TiW2O6 (P42/mnm) was studied in r²SCAN+U, where its formation energy equals -2.41 eV/atom.
dinickel boride (Fm-3m, cubic) was studied in r²SCAN, where its formation energy equals -0.25 eV/atom. Experiment gives Ni2B (tetragonal, I4/mcm) a formation enthalpy of -63.8 kJ/mol (298 K).